Ti4Ir4SiGe3 (Pm) by SevenNet-l3i5 (machine-learned potential) → enthalpy of mixing ΔH_mix from the Pnma end members TiIrSi and TiIrGe -1.893 meV per atom